Within r2SCAN+rVV10, the (110) surface of KNaAl2Te4 [P4/mcc] is found to have a γ<sub>surf</sub> of 0.27 J/m2.
Within r²SCAN, the tetragonal Mg<sub>2</sub>AlSbN<sub>4</sub> (114) surface [I-4] (remark: may be polar) is found to have a γ<sub>surf</sub> of 2.27 J/m2.
the tetragonal Fe<sub>8</sub>NiPd<sub>3</sub> (001) surface [P4/mmm] was studied in r²SCAN, where its γ<sub>surf</sub> equals 2.10 J/m2.
The (11-2) surface of SmAcBe2O5 [C2] was studied in r²SCAN (remark: may be polar), where its γ<sub>surf</sub> equals 1.25 J/m2.